Calculated properties

crystal  case  functional  remark  specific resistance added to the clean boundary's [fΩ m²]  specific resistance [fΩ m²]  mean electron reflection probability [%]  Landauer conductance per area [×10¹⁵ S/m²]
Sn at the [1$\bar{1}$0]-tilt Σ3 (111) symmetric grain boundary in bcc W  replacing W, 5.75 solute atoms per nm²  PBEsol with spin–orbit coupling + Landauer transport  the same calculation in r2SCAN missed its lab check on pure metals' clean boundaries; may not be converged  0.82  2.26  64.2  0.2840
Si at the Σ11 (332)[1-10] symmetric tilt grain boundary in fcc Al  substituting for Al, 0.89 solute atoms per nm²  LAK + Landauer transport  the same calculation in r2SCAN missed its lab check on pure metals' clean boundaries; may not be converged  -0.003  0.378  33.9  0.8986